DFT results

Ge5Si2C (space group P3m1), (11-20) slab, 5.6 Å film by LDA → work function 4.9 eV
VTiC2 (space group R-3m), (10-10) slab, 4.3 Å film by r2SCAN → work function 4.3 eV
Bi3SbSe3Te3 (space group Cm), (010) slab, 6.3 Å film by PBEsol → work function 4.9 eV
Sn4Ni3 (space group C2/m), (001) slab, 15.0 Å film by LDA → work function 4.3 eV